First-principles data

Task: estimate the r2SCAN with HSE06 band edges result for an aluminum substitutional (AlGe) in 4H-Ge (4e position (0, 0, 0.09), grown under conditions most conducive to this defect).
Answer: formation energy at the VBM for charge state 0 0.22 eV and formation energy at the VBM for charge state -1 0.24 eV

Q: What does r2SCAN+rVV10 with HSE06 band edges give for carbon at the bismuth position (CBi) in La-Cu-Bi compound La$_{3}$Cu$_{3}$Bi$_{4}$ (I$\bar{4}$3d) (in the growth regime where the defect forms most readily)?
A: The formation energy with the Fermi level at midgap is 4.09 eV.

Q: What does DD-RSH-CAM give for a zinc monovacancy (VZn) in strontium zinc palladium oxide (Sr$_{2}$ZnPdO$_{5}$) (Cmc2$_{1}$)?
A: The double acceptor level (−/2−) above E$_{v}$ is 2.81 eV and the double acceptor level (−/2−) below E$_{c}$ is 0.13 eV.

Q: What does r²SCAN give for nickel iron oxide (NiFe$_{5}$O$_{8}$) (R$\bar{3}$m)?
A: The local magnetic moment on Ni is 1.57 μ_B.

Q: What does HSE06 give for an indium monovacancy (VIn) in copper indium zirconium selenide (CuInZrSe$_{3}$) (Cmcm)?
A: The acceptor level (0/−) above E$_{v}$ is 0.00 eV and the acceptor level (0/−) below E$_{c}$ is 0.79 eV.

Q: What does r²SCAN give for the CuY$_{3}$GeS$_{7}$ (10$\bar{1}$0) surface (P6$_{3}$) (half a layer of Cu termination above 2 S, from the bulk band edges)?
A: The electron affinity (EA) is 3.5 eV.

Task: estimate the HSE06 result for a vacancy–lithium defect pair (VGa–LiZn) in indium gallium zinc oxide (InGaZnO$_{4}$) (P2/m) (chemically ordered alloy) (remark: the host may rearrange around Li_Zn–v_Ga(-1); Li_Zn–v_Ga can rearrange into a lower defect; the host may rearrange around v_Ga(0); v_Ga can rearrange into a lower defect).
Answer: complex binding energy (Li$_{\mathrm{Zn}}^{-}$ + V$_{\mathrm{Ga}}^{0}$ -> (Li$_{\mathrm{Zn}}$–V$_{\mathrm{Ga}}$)$^{-}$, > 0 is attractive) 0.48 eV

Task: estimate the HSE06 result for oxygen at the fluorine position (OF) in C$_{22}$H$_{8}$F$_{8}$ (P$\bar{1}$) (Wyckoff position 2i (0.24, 0.8, 0.23)).
Answer: acceptor level (0/−) above E$_{v}$ 1.71 eV and acceptor level (0/−) below E$_{c}$ 1.72 eV